DFT results

## amorphous-phase InGaZnO$_{4}$, O atom (bonded to 2 Ga and 1 Zn; to 2 Ga and 2 Zn without the defect; 3.64 Å from the defect) at interstitial H (charge +1; as a hydroxyl; nearest metals Ga at 2.4 Å, Zn at 2.4 Å, Zn at 2.5 Å, Zn at 2.8 Å and Ga at 2.9 Å)
r2SCAN results
remark: such values missed their lab check; a learned potential made the glass
quadrupole coupling C_Q of ¹⁷O: 4.95 MHz
field-gradient asymmetry η: 0.82